Calculated properties

a single Si adatom on Ti(0001) by GGA-PBEsol (remark: the program warned about an electronic state) → nearest-neighbour distance to Ti at the saddle point for the most facile hop 2.45 angstrom, transition-state height above the clean surface's topmost atom, for the lowest-barrier hop 1.77 angstrom, absolute Hirshfeld spin moment of the adatom at the saddle point of the easiest hop 0.00 μB
isolated Cr adatom on the clean, Ti-terminated TiN(111) surface by rev-vdW-DF2 (remark: the program warned about an electronic state) → distance to the closest Ti atom at the energetically most favorable site 2.65 angstrom, elevation above the unadsorbed surface's outermost atom at the energetically lowest site 2.03 angstrom, QTAIM (Bader) charge at the minimum-energy site -0.43 e, absolute Hirshfeld spin moment of the adatom at its most stable site 3.80 μB
a single Mo adatom on one layer of pseudomorphic Ti on Ta(110) by GGA-PBEsol (remark: the program warned about an electronic state; the added element's arrangement is assumed) → nearest-neighbour distance to Ti at the saddle point for the most facile hop 2.24 angstrom, transition-state height above the clean surface's topmost atom, for the lowest-barrier hop 1.64 angstrom, QTAIM (Bader) charge at the saddle point of the lowest-barrier hop -0.86 e, absolute Hirshfeld spin moment of the adatom at the saddle point of the easiest hop 0.24 μB
single Rh adatom at an Ti-substituted A-type step of Rh(111), with every second edge atom replaced by Ti by GGA-PBEsol (remark: the added element's arrangement is assumed) → closest Ti contact distance at the base of the step 2.45 angstrom, AIM atomic charge at the step's foot -0.25 e, magnitude of the Hirshfeld spin moment at the step's foot 0.00 μB